Within DFT (r2SCAN), tetragonal SrPdAgSi2 (space group I-4m2) is found to have an ε″ (interband, 3 eV) of 7.2 and an ε″ (interband, 5 eV) of 6.4.

tetragonal YMnFeB2 (space group I-4m2) was studied in DFT (r2SCAN), where its ε″ (interband, 0.5 eV) equals 55, its ε″ (interband, 0.75 eV) equals 35, its ε″ (interband, 1 eV) equals 25, its ε″ (interband, 1.25 eV) equals 26, its ε″ (interband, 1.5 eV) equals 20 and its ε″ (interband, 2 eV) equals 16.